## rhombohedral AlLaO3 (R-3c), Si atom occupying an Al lattice site neighboring the H interstitial (Si_Al–H_i)
DFT-r2SCAN results
metastable donor level (0/+) above Ev: 2.35 eV